Calculated properties

Task: estimate the DFT-PBEsol result for CdZnO2 [R3m, rhombohedral] (+1% (0001) biaxial strain) (remark: without LO-TO splitting).
Answer: top optical phonon 550 cm⁻¹